bare (111)-oriented Cu2O surface, ordered monolayer of the phosphonic acid C2H7O3P (R-PO(OH)2 → RPO3H* + H*, R = ethyl, H* on a surface anion), 4.84 molecules per nm², 3 per cell
functional: rev-vdW-DF2
remark: not checked against measurements; a non-stoichiometric surface may be more stable; not every molecule is bonded to the surface; protons moved, so the layer isn't quite the equation's product; includes a rearrangement of the surface
monolayer formation energy per molecule from the uncoated substrate and the vapor (negative values favorable): -2.07 eV
monolayer formation energy per unit area from the uncoated surface and the gas (negative if favourable): -10.0 eV/nm²

ilmenite-type CdTiO3, stress-free
functional: LDA
remark: not checked against measurements; the ilmenite-type cell's phonons weren't tested
E − E_perovskite: -114.8 meV per formula unit

(NH2 + H)/Si(100)-(2×1) (one pair per dimer, all NH2 on one side of the row), Al atom (bonded to 3 Cl, and to N of the surface) of intact adsorbed AlCl3, coverage 0.85 per nm²
functional: r2SCAN on r2SCAN+rVV10 geometries
Q_Bader of Al (ground state): 2.39 e
Bader charge on Al in the core-hole state, including the charge of the hole: 2.60 e
core-hole-induced increase in the adsorbate's Bader electron count (overestimates CT): 0.21

Ge(100)-(2×1), with one H on each dimer atom, etch step (*Ge)2(*GeH)GeH + HF(g) + HF(g) → (*Ge)2(*GeH)GeF + HF(g) + H2(g) (HF replacing H, with a second HF as the proton's relay), 1.28 nm² cell
functional: transition-state theory on HSE06-D3(BJ)//r2SCAN+rVV10
remark: r2SCAN+rVV10 missed its lab check on barriers
log₁₀ of the surface reaction rate constant k (s⁻¹) from the adsorbed state at 25 °C: -7.5
log₁₀ of the surface reaction rate constant k (s⁻¹) from the adsorbed state at 250 °C: 1.1
log₁₀ of the surface reaction rate constant k (s⁻¹) from the adsorbed state at 600 °C: 5.6

zinc-blende InAs [F-43m], F on As's site, charge +2, F relaxed off the site
functional: PBEsol (partly with r2SCAN force constants) + T-matrix
remark: not checked against measurements; the defect's scattering is probably a little low; a weak resonance can come from the cell's size; the host's gap nearly or wholly closes in this functional; rough, as a distortion around the defect is nearly unstable
resonant frequency of phonon–defect scattering: 2.2 THz

the gas-phase protolysis Nb((CH3)3CN)(N(CH3)2)3 + HCl → Nb((CH3)3CN)(N(CH3)2)2Cl + HN(CH3)2
functional: ωB97X-D3(BJ)
ΔS of reaction at 1 bar and 298 K: 33.6 J/(mol K)
reaction zero-point energy change ΔE_ZPE: 15.3 kJ mol⁻¹

the gas-phase reaction Cd(OtBu)2 → Cd(OH)(OtBu) + Me2C=CH2
functional: transition-state theory on PBE0-D3(BJ)
remark: not checked against measurements
log10 of the high-pressure-limit rate constant in s⁻¹ at 200 °C: -12.2
log10 of the high-pressure-limit rate constant in s⁻¹ at 300 °C: -7.5
log10 of the high-pressure-limit rate constant in s⁻¹ at 400 °C: -4.2

S substituting Si at the Σ3 (112)[1-10] symmetric tilt GB in Fm3̄m fluorite CoSi2, substituting for Si 1.4 Å from the boundary plane, one solute atom per 1.04 nm²
functional: r²SCAN
remark: not checked against measurements
energy of the segregated solute minus that of the solute on a substitutional site in bulk CoSi2: -0.02 eV

gas-phase dissociation CH2=CF⁻ → CF + CH2⁻, parent molecule: 1-fluorovinyl radical
functional: ωB97M-V//ωB97X-D3(BJ)
remark: not checked against measurements
reaction energy for dissociation at 0 K: 6.25 eV

gaseous CoBr(CO)⁺, cation of: bromo(carbonyl)cobalt
functional: ωB97M-V//ωB97X-D3(BJ)
ground-state spin multiplicity (2S + 1): 4

wurtzite AlN [P63mc], Be on Al's site next to a vacancy of Al, net spin 0 μB at charge 0 and 1 μB at charge -1
functional: DD-r2SCAN + one-dimensional multiphonon theory with HSE06 coupling
remark: the spin is unsure; may be a broken-symmetry spin state; from an extrapolated curve; other routes probably dominate; such values missed their lab check badly, and real capture can be far faster
hole capture cross-section σp at 300 K via direct multiphonon emission, defect charge q = -1 before capture: 1.1e-17 cm²

Cu_3 cluster on the clean RuAl(110) surface, unreacted with the surface
functional: PBEsol
remark: the same calculation in r2SCAN+rVV10 missed its lab check
energy of the heaped or upright form less the flat-lying form: 1.36 eV